- m-HfO₂, B(Hf): HSE06 (remark: the host's gap may be too narrow; not checked against measurements) transition level ε(+3/-1) measured from the VBM 0.91 eV, transition level ε(+3/-1) measured down from the CBM 4.78 eV